DFT results

Calculations on trigonal NaPbBi7Si6O24 (space group P3, trigonal) with HSE06 yield a theoretical VBM–CBM gap of 4.05 eV. With HSE06, we obtain for monoclinic Sr10As2Se7 (space group C2/m, monoclinic) a theoretical VBM–CBM gap of 1.02 eV.